{"formula": "near-interface H_i at the GaN(1-100)/SiO2 interface", "case": "site in a-SiO2 at 2.9 Å from interface no. 2, bound to 1 O in the +1 state and to 2 Ga in the -1 state", "xc": "HSE06", "remark": "one site in one model; a metastable level; its depth differs with its charge; this method missed its lab check; includes rebonding", "vertical transition level relative to the valence band maximum of GaN, q = -1 → 0 [eV]": 0.62, "E_relax after vertical transition (-1 → 0) [eV]": 1.77, "offset ΔQ of the potential energy minima in the configuration coordinate diagram, 0/-1 [amu^½ Å]": 5.3}